Simulation summary

At the hybrid DFT (HSE06) level, Cs3Pm2AcTe6 [C2/m] (remark: 4f levels left out) shows a calculated smallest valence-to-conduction band separation at the same k-point of 2.54 eV, a calculated band gap with SOC of 1.81 eV and a calculated direct band gap with SOC of 2.40 eV.
According to hybrid DFT (HSE06), Ba3TeSe2 [Immm] has a calculated bandgap of 2.5 eV.
According to DFT (r2SCAN), ScPtZnIn [F-43m] has a Sc-3d N(E_F) per eV per Sc atom of 0.81, a Pt-5d N(E_F) per eV per Pt atom of 0.22, a Zn-3d N(E_F) per eV per Zn atom of 0.012, an In-5s N(E_F) per eV per In atom of 0.028 and an In-5p N(E_F) per eV per In atom of 0.34.
At the DFT (r2SCAN) level, NaMg4(AsO4)3 [I-42d] shows an ab-plane effective electron mass of 0.42 m0 and an effective electron mass in the c direction of 0.49 m0.